Calculated properties

amorphous In-Ga-Zn-O (In:Ga:Zn = 1:3:2), O atom (neighbours Zn at 1.86 Å (which has 2 O), Ga at 1.87 Å (5 O), Zn at 1.97 Å (4 O); 1.79 Å from the defect) at an O vacancy holding one H (charge 0; as H on metal; the missing O was bonded to 2 Ga and 1 Zn; nearest metals Zn at 1.4 Å, Ga at 1.9 Å, Ga at 2.3 Å, Zn at 3.1 Å and Zn at 3.7 Å)
functional: r²SCAN
remark: a learned potential made the glass; this form is never the stable one in HSE06
integrated s spin density within the atom's PAW sphere: 0.004 electrons
on-site p spin magnetisation within the PAW radius: 0.070 electrons

wurtzite Ga0.75Sc0.25N with Lu on 12.5% of the cation sites, stress-free, one quasi-random Ga30Sc12Lu6N48 cell
functional: r2SCAN+rVV10
remark: not checked against measurements
stiffened longitudinal acoustic velocity along c: 6.29 km s⁻¹

amorphous Ga-Zn oxide (Ga:Zn = 1:1), O atom (bonded to 2 Ga and 1 Zn; 3.82 Å from the defect) at interstitial H (charge -1; as a hydroxyl; nearest metals Zn at 2.3 Å, Ga at 2.3 Å, Ga at 2.5 Å, Ga at 3.2 Å and Zn at 3.3 Å)
functional: HSE06 on r2SCAN geometries
remark: such values missed their lab check; a learned potential made the glass; it may ionize in a larger cell; metals trap two of the electrons, and in HSE06 such forms are almost never as stable as charge +1; includes a lasting rearrangement of the glass
C_Q (e²qQ/h) of ¹⁷O: 4.43 MHz

CrO2⁺ + Br + 2e⁻ channel in electron ionization of gaseous CrO2Br
functional: CCSD(T)//ωB97X-D3(BJ)
remark: not checked against measurements; some of this molecule's thresholds have a large triples correction; spin-contaminated
thermodynamic threshold (T = 0 K): 12.45 eV

low-density amorphous InGaZnO4 (5.53 g/cm³), O atom (bonded to 1 In, 1 Ga and 2 Zn; 2.46 Å from the defect) at interstitial H (charge -1; as H on metal; nearest metals Zn at 1.7 Å, In at 1.9 Å, Zn at 2.9 Å, In at 2.9 Å and In at 3.4 Å)
functional: r²SCAN
remark: such values missed their lab check; a learned potential made the glass; usually not the lowest form at this charge
C_Q (e²qQ/h) of ¹⁷O: 2.47 MHz
quadrupolar asymmetry: 0.25

otherwise H-covered Si(001)-2×1, with its top three layers of Ge, reaction Cl* + H* → HCl(g) (recombinative desorption) with one atom from each of two neighbouring top atoms that aren't dimerised (GeH-Cl and GeH-H), 2.36 nm² cell
functional: transition-state theory on HSE06-D3(BJ)//r2SCAN+rVV10
remark: r2SCAN+rVV10 missed its lab check on barriers; a lower path may exist
log10 k (k in s⁻¹) at 400 °C: -1.0
log10 k (k in s⁻¹) at 600 °C: 2.3
log10 k (k in s⁻¹) at 800 °C: 4.4
log10 k (k in s⁻¹) at 1000 °C: 5.8

gaseous FeF2(CO)⁻, quartet, anion of: carbonyldifluoroiron
functional: ωB97X-D3(BJ)
stockholder (Hirshfeld) charge on Fe: 0.23 e
net charge on each F atom from Hirshfeld population analysis: -0.45 e
net Hirshfeld charge on coordinated CO: -0.33 e
Hirshfeld spin on Fe: 3.25
unpaired spin population on each fluorine from Hirshfeld analysis: 0.09
Hirshfeld spin population of the CO ligand: -0.42

dissociation of gaseous C3F6⁺ into CF3CFCF and F⁺, parent molecule: hexafluoropropene
functional: ωB97M-V//ωB97X-D3(BJ)
remark: not checked against measurements
dissociation energy at 0 K: 12.62 eV

Al(CH3)3* dissociation to Al(CH3)2* and CH3* on Al–Sc-terminated Al3Sc(111) with an adlayer of 16.4 Al atoms nm⁻², 1.16 nm² cell
functional: harmonic transition-state theory on rev-vdW-DF2
remark: this method missed its lab check on clean surfaces' barriers; the surface itself rearranges; only an estimate, as no saddle converged
log10 of the reactive sticking probability at 300 °C: 0.0

bare Mo(110), ordered monolayer of the phosphonic acid C10H6F17O3P (R-PO(OH)2 → RPO3* + H2, R = 1H,1H,2H,2H-perfluorodecyl), 2.38 molecules per nm², 1 per cell
functional: rev-vdW-DF2
remark: this kind of calculation missed its lab check; such tilts were far too large
off-normal tilt of the molecular chains: 54 deg

the aqueous cleavage of the Hf-O bond of Hf(OH)3-OHf(OH)3 (a cluster model of HfO2) by HF2⁻, no further explicit waters, etchant at 1 mol/L, a path on which the metal first binds the new group
functional: ωB97M-V/C-PCM//B3LYP-D4
remark: this method missed its lab check; the metal has fewer neighbors than in many solids, so may react far more easily than its film; the metal may hold too few waters; with so few waters the separated reactants lie too high, so the etchant seems too reactive; ωB97M-V's barriers on metals are below measured ones; forms with a further bridge, which can be much lower, were left out
Gibbs free energy barrier at 25 °C (largest rise from the reactants or any preceding minimum): 68.3 kJ/mol
log10 of the pseudo-first-order Eyring rate constant per bond in s⁻¹ at 25 °C and 1 mol/L etchant: 0.8

fcc Al(100) with a thin melt-quenched Al2O3 overlayer, layer of 51 atoms per nm², mean of 2 samples, 128 Å² surface cell
functional: LAK + Boltzmann transport
remark: the same calculation in r2SCAN missed its lab check; a learned potential made the layer
1 - p (0 for a specular surface): 0.759
surface-scattering contribution to the resistivity–thickness product per surface, thick-film limit: 8.79 μΩ cm nm